DFT results

formula; case; functional; remark; core-level Mo 3d5/2 binding energy (from the Fermi level, calibrated to one measured line) [eV]; core-level Mo 3d5/2 binding-energy shift (relative to the substrate's own line) [eV]; initial-state part of the Mo 3d5/2 shift (relative to the substrate's own line) [eV]; final-state (screening) part of the Mo 3d5/2 shift (relative to the substrate's own line) [eV]
bare (110)-oriented molybdenum surface; "surface Mo atom (bonded to 10 Mo, and to 2 C and Mo of the adsorbate; 0.1 Å above the adsorbate-free surface's top heavy atom) beside the adsorbed product of the step Mo(CO)6 → Mo(CO)5* + CO*, adsorption density 0.89 nm⁻²"; r2SCAN ΔSCF on r2SCAN+rVV10 geometries; "its lab check passed, but had no case like this; the product may have lower forms"; 227.87; -0.03; -0.02; -0.01